the gas-phase reaction cyclo[CH(SiI3)CHCHCHCH] → cyclo[C(SiI2)CHCHCHCH] + HI | CCSD(T)//PBE0-D3(BJ) (remark: not checked against measurements) | molar reaction enthalpy at 298 K: 262.0 kJ/mol
abstraction WF6(g) + SiCl3(g) → WF5(g) + SiCl3F(g) | ωB97M-V//ωB97X-D3(BJ) (remark: this method missed its lab check on transition metals' reaction enthalpies; strong spin-orbit coupling is left out) | ΔH of reaction at 298 K: -158.9 kJ/mol | Gibbs free energy of the products relative to the reactants at 100 °C and 1 bar: -171.2 kJ/mol | Gibbs free energy of the products relative to the reactants at 200 °C and 1 bar: -174.0 kJ/mol | Gibbs free energy of the products relative to the reactants at 300 °C and 1 bar: -176.8 kJ/mol | Gibbs free energy of the products relative to the reactants at 400 °C and 1 bar: -179.4 kJ/mol